Computed values

Task: estimate the r2SCAN+rVV10 result for bis(2,4-dimethylpentadienyl)ruthenium adsorbed on a full inhibitor layer of acetylacetone (enol) (bound by Hacac → C5H7O2* + ½ H2; 2.5 per nm²) on bare (0001) face of ruthenium (1.57 nm² periodic slab model) (remark: not checked against measurements).
Answer: molecular adsorption energy, E(surface + molecule) − E(surface) − E(molecule) -0.85 eV

Task: estimate the HSE06 on r2SCAN geometries result for an H atom (neighbours Ga at 1.60 Å (which has 3 O), Zn at 1.90 Å (4 O); nearest O at 2.56 and 2.68 Å) at an O vacancy holding one H (charge +1; as H on metal; the missing O was bonded to 2 In, 1 Ga and 1 Zn; nearest metals Ga at 1.8 Å, Zn at 2.0 Å, In at 2.5 Å, In at 3.1 Å and In at 3.7 Å) in low-density amorphous InGaZnO₄ (5.24 g/cm³) (remark: such values missed their lab check, which had only other elements; a learned potential made the glass).
Answer: C_Q(²H) 0.084 MHz and asymmetry parameter η of the electric field gradient tensor 0.04

Q: What does DFT-r2SCAN give for an H atom (neighbours Zn at 1.72 Å (which has 4 O), Zn at 1.87 Å (4 O); nearest O at 2.23 and 2.31 Å) with the most spin in its sphere at interstitial H (charge 0; as H on metal; nearest metals Zn at 1.7 Å, Zn at 1.9 Å, Zn at 2.5 Å, Zn at 3.1 Å and Zn at 3.1 Å) in amorphous ternary oxide containing indium and zinc in a mole ratio of 1 to 1 (remark: a learned potential made the glass; the structure isn't a minimum in HSE06; this form is never the stable one in HSE06)?
A: The integrated s spin density within the atom's PAW sphere is 0.204 electrons.

Q: What does r2SCAN+rVV10 give for single Cr atom on freestanding pristine monolayer 1T-HfSe₂ (at the site where it adsorbs)?
A: The atoms-in-molecules (AIM) charge on Cr is 0.89 e, the Hirshfeld spin moment of Cr is 4.03 Bohr magnetons, the net magnetic moment (spin) is 4 Bohr magnetons, the shortest Cr–Se interatomic distance is 2.43 Å and the shortest Cr–Hf interatomic distance is 3.23 Å.

Q: What does DFT-r2SCAN give for Cl segregant at the N-terminated Ir(111)/TiN(111) coincidence interface (most open Ir site substituted (one solute per 1.02 nm²), 16:13 commensurate cells, misorientation 13.9°, TiN strains 0.8% and 0.8%) (remark: not checked against measurements; an idealized interface, with no sites tried inside the TiN; the solute relaxes over 1 Å off that site)?
A: The segregation energy relative to a substitutional site in bulk Ir (negative = favorable segregation) is -2.89 eV.

Task: estimate the B3LYP-D4/C-PCM with no outer waters result for [Sn(NO₃)(OH)₃(H₂O)₂] in water (octahedral, singlet, ligand bound by 1 O; ligand, in any protonation state: nitrate).
Answer: interatomic distance from Sn to the ligand's O donor atom 2.203 Å, shortest distance from Sn to a coordinated hydroxide oxygen 1.997 Å, Sn–OH bond length (max) 2.011 Å, r_min(Sn–O_water) 2.233 Å and longest Sn–water bond distance 2.260 Å

Q: What does r2SCAN+rVV10 give for the reaction Hf(NEtMe)4 → Hf(NEtMe)3* + NEtMe* (dissociative adsorption) on pristine TiN(100) surface (1.16 nm² simulation cell) (remark: crowded by its periodic images)?
A: The transition-state interatomic distance of the Hf–N bond broken in the reaction is 3.50 Å and the lower bound on ν_imag at the transition state is 145 1/cm.

Q: What does rev-vdW-DF2 on r2SCAN+rVV10 geometries give for the reaction Si-C + H2O → Si-OH + H-C of one molecule with one Si-C bond in amorphous silicon oxycarbide with 9% C and no H (modelled as Si42C10O64) (at one 1.98 Å bond picked for a low product, with the attacked Si bonded to 3 O and 1 C, and the leaving C to 4 Si at angles of 108°, 108° and 120° to the bond) (remark: not checked against measurements; the glass is a bond-switching model; other bonds change too)?
A: The relative energy ΔE of the reactant complex (free gas + empty glass = 0) is -0.69 eV.